Task: estimate the DFT (PBE) result for Cu4ZrPd3 (No. 229) (remark: doubtful: it includes the strain energy of another functional's geometry).
Answer: mixing energy relative to CuZr and CuPd in the Pm-3m structure -45.30 meV per atom